Q: What does r2SCAN+SOC give for Sr6N2Te3 (I4/mmm, no. 139) (remark: The undoped crystal's own electrons and holes change the coefficient by 10 μV/K or more up to 10¹⁸ per cm³ at 900 K, and the second set's often at heavier doping and lower temperature too. Those values hang on the gap, and on giving electrons and holes the same relaxation time. r2SCAN usually makes a gap too narrow. HSE06 gives these bands a gap of 1.59 eV)?
A: The Sc (undoped, 600 K) is 3 μV K⁻¹ and the Sc (undoped, 900 K) is 21 μV K⁻¹.

Q: What does r2SCAN with HSE06 band edges give for interstitial Zr in SrZrO3 (Pnma) (in the growth that favours it most) (remark: further charges may be stable)?
A: The ΔHf (EF = E_VBM + Eg/2) is -0.72 eV.

Q: What does r²SCAN give for chalcopyrite BeSiN2 (remark: signs depend on the cell's orientation)?
A: The ionic Pockels tensor component r41^ion is 0.52 pm/V and the ionic Pockels tensor component r63^ion is 0.52 pm/V.

Task: estimate the r2SCAN+SOC result for epsilon-GaSe.
Answer: 600 K conductivity-to-relaxation-time ratio (undoped) 5e-06 ×10¹⁸ per Ω m s

Task: estimate the r2SCAN+rVV10 result for a TaP (001)/InGaP2 (100) [zincblende (110)] junction.
Answer: interface dipole potential -0.61 eV

Task: estimate the r²SCAN result for the 197Au Mössbauer spectrum of BaAuZn11 (C2/m).
Answer: Au quadrupole splitting -0.42 mm/s, Vzz at the Au nucleus -3.96 ×10²¹ V/m² and η of the EFG at Au 0.05

Q: What does r2SCAN+rVV10 give for C8H4CuN4NiS4 (P4_2/mmc, no. 131) (at 300 K)?
A: The lattice thermal conductivity along the c axis within a single 100 nm grain is 1.0 W m⁻¹ K⁻¹.

Q: What does r2SCAN+SOC give for orthorhombic Sr2Si (Pnma) (remark: The undoped crystal's own electrons and holes change the coefficient by 10 μV/K or more up to 10¹⁸ per cm³ at 600 K and up to 10¹⁹ at 900 K, and the second set's often at heavier doping and lower temperature too. Those values, of which some even have their sign reversed, hang on the gap, and on giving electrons and holes the same relaxation time. r2SCAN usually makes a gap too narrow)?
A: The 300 K conductivity-to-relaxation-time ratio (undoped) is 1.1e-05 ×10¹⁸ per Ω m s.

Q: What does r²SCAN give for the 197Au Mössbauer spectrum of Ni5AuGa4 (P4/mmm)?
A: The Au quadrupole splitting is 0.25 mm/s, the Vzz at the Au nucleus is 2.37 ×10²¹ V/m² and the η of the EFG at Au is 0.00.

Q: What does r2SCAN shifted to the HSE06 gap give for SrCaCuO3 (Imm2, no. 44)?
A: The reciprocal dispersive power is 10.

Task: estimate the r²SCAN result for BaGa2SiO6 (C2/c, no. 15) (at 300 K).
Answer: upper cut-off frequency enclosing 50% of the integrated spectral thermal conductivity κ(ω) 89 cm⁻¹ and upper cut-off frequency enclosing 90% of the integrated spectral thermal conductivity κ(ω) 276 cm⁻¹

Q: What does r2SCAN+SOC give for Ti3NbIn (Cmcm, no. 63)?
A: The orbital moment per In atom (M ∥ a) is -0.003 Bohr magnetons and the μ_orb of In (spins ∥ c) is -0.002 Bohr magnetons.